HSE06 run on 1:2 ordered perovskite Ba3MgNb2O9, W substitutional on Nb finished: E(+/0) - E_VBM = 3.65 eV, donor ionization energy (+/0) = 0.62 eV, acceptor ionization energy (0/-) = 4.23 eV, E_CBM - E(0/-) = 0.05 eV